Formula  Space group  Case  Functional  Remark  Result
La<sub>2</sub>SbSe  No. 123  -  PET-OMat-S (machine-learned potential)  -  K<sub>0</sub> 60 GPa
BaSrPdGa  No. 160  under 2 GPa  LDA  -  average volume per atom 30 Å³ per atom
Hf<sub>2</sub>Mn<sub>3</sub>Ir  No. 166  -  optPBE-vdW  not the ground state; doubtful  heat of formation -0.5 eV atom⁻¹
B20 RuGe  -  uniaxial [110] strain of +1%  SevenNet-0 (machine-learned potential)  -  average volume per atom 15 Å³ per atom
ordered Mg<sub>0.25</sub>Hg<sub>0.25</sub>Zn<sub>0.5</sub>Se  No. 156  -  PBEsol  -  hole effective mass (harmonic mean over directions) 0.171 mₑ; polycrystalline shear modulus in the Voigt-Reuss-Hill approximation 19.13 GPa; VRH Young's modulus 51.43 GPa; C11 79.81 GPa; C12 43.20 GPa
Cu<sub>3</sub>PS<sub>4</sub>  No. 121  -  PET-OMAD-S (machine-learned potential)  -  C44 49.24 GPa; Hill-averaged Poisson ratio 0.336; longitudinal wave velocity of the polycrystalline aggregate 5.656 km s⁻¹; transverse sound velocity v<sub>t</sub> of the polycrystalline aggregate 2.809 km s⁻¹; Debye temperature from elastic wave velocities 366.9 K
Cr3N  P-6m2  on the lattice of Co3N  PBEsol  -  lowest q = 0 optical phonon frequency ν<sub>opt</sub> (minus sign if imaginary) -80.87 cm-1
TiGeSi<sub>2</sub>O<sub>8</sub>  No. 71  biaxially strained by +0.8% in the (001) plane  r2SCAN+D3(BJ)  -  low-frequency dielectric constant 20
Li<sub>2</sub>O  No. 136  +1.5% strain along [100], no Poisson relaxation  PBEsol  -  mean NN distance 1.903 angstrom; minimum first-shell distance around O 1.903 angstrom; longest O–neighbour distance in the first coordination sphere 1.914 angstrom
CuInSiSe<sub>4</sub>  No. 82  -  PBEsol  doubtful  low-frequency dielectric constant 12
In<sub>2</sub>AlGaNAs<sub>3</sub>  No. 8  -  r2SCAN  -  average volume per atom 22 Å³ per atom
TaRh<sub>2</sub>Al  No. 139  -  r2SCAN  -  bulk resistivity at room temperature 36 μΩ-cm
BaSnN<sub>2</sub>  No. 122  -  PBEsol  -  C13 65.20 GPa; C33 78.75 GPa; C44 41.84 GPa; Hill-averaged Poisson ratio 0.335; longitudinal wave velocity of the polycrystalline aggregate 4.456 km s⁻¹; transverse sound velocity v<sub>t</sub> of the polycrystalline aggregate 2.222 km s⁻¹
CuInAlGa<sub>3</sub>O<sub>8</sub>  No. 160  -  BEEF-vdW  -  density of electronic states g(E) within roughly 0.4 eV on either side of the Fermi level 0.415 states/eV per atom
Sc<sub>4</sub>AsSbPBi  No. 10  -  r2SCAN  -  density of electronic states g(E) within roughly 0.4 eV on either side of the Fermi level 0.141 states/eV per atom; highest Γ-point phonon frequency of the simulation cell 295.4 cm-1; energy relative to the composition-weighted average of Sc<sub>4</sub>AsSb<sub>2</sub>Bi and Sc<sub>4</sub>AsP<sub>2</sub>Bi in their P2/m forms 74.76 meV per atom
Be<sub>2</sub>PN<sub>3</sub>  No. 36  under 10 GPa  r2SCAN+D4  -  theoretical lowest direct bandgap 5.653 eV
In<sub>5</sub>GaAsP<sub>3</sub>Sb<sub>2</sub>  No. 1  -  r2SCAN  -  heat of formation -0.3 eV atom⁻¹
CaZnAl<sub>2</sub>  No. 166  -  AM05  -  average volume per atom 21 Å³ per atom
Sr<sub>4</sub>Zn  No. 221  -  r2SCAN  -  bulk resistivity at room temperature 59 μΩ-cm
Zn5S2Se3  Imm2  +2.4% uniaxial strain along [010]  r2SCAN  -  lattice parameter a 3.930 angstrom; length of lattice vector b 20.11 angstrom; c-axis length 5.470 angstrom; ρ 4.824 g/cm³; mean NN distance 2.379 angstrom; minimum first-shell distance around S 2.348 angstrom
ordered In<sub>0.25</sub>Ga<sub>0.75</sub>P<sub>0.25</sub>Sb<sub>0.25</sub>As<sub>0.5</sub>  No. 25  -  HISS  -  hole effective mass (harmonic mean over directions) 0.159 mₑ; energy relative to the composition-weighted average of InGa<sub>3</sub>PAs<sub>3</sub> and InGa<sub>3</sub>PSb<sub>3</sub> in their Pmm2 forms 3.786 meV per atom
BaMnSO  No. 11  under biaxial strain of +2% in the (010) plane, other dimensions fixed  HSE06  -  highest Γ-point phonon frequency of the simulation cell 642.9 cm-1; highest spin moment of any atom 4.067 Bohr magnetons; energy relative to the unstrained structure 7.224 meV per atom; mean in-plane stress (negative in compression) 2.672 GPa
Ti<sub>2</sub>IrAg  No. 123  constrained to the Sc<sub>2</sub>IrAg lattice  HSE06  -  theoretical VBM–CBM gap 0.0 eV
ScNiCoIn  No. 216  -  GAM  -  theoretical VBM–CBM gap 0.0 eV
Cs<sub>2</sub>Bi<sub>2</sub>O<sub>5</sub>  No. 1  uniaxial [100] strain of -1.5%  PBEsol  -  theoretical VBM–CBM gap 1.5 eV
YCdCu  I4mm  on the lattice of YAgCu  HSE12s  -  density of electronic states g(E) within roughly 0.2 eV on either side of the Fermi level 0.452 states/eV per atom; Fermi-surface average of v<sub>F</sub> 4.696 10⁵ m/s
MoAgNi2  I4/mmm  -  PBEsol  -  Hill-averaged Poisson ratio 0.391
Na<sub>2</sub>TaBiO<sub>6</sub>  No. 146  biaxially strained by +0.8% in the (0001) plane  PET-OMat-S (machine-learned potential)  -  average volume per atom 13 Å³ per atom
Cr2InB  P63/mmc  -  PET-OMat-S (machine-learned potential)  -  average volume per atom 13 Å³ per atom
CuGa3Sb2Se2  P-4m2  -  PET-OMat-S (machine-learned potential)  -  heat of formation -0.3 eV atom⁻¹
K2GeAs2  Ibam  -  PBEsol  -  heat of formation -0.4 eV atom⁻¹
CoPt<sub>8</sub>  No. 139  -  HSE06  doubtful  average volume per atom 15 Å³ per atom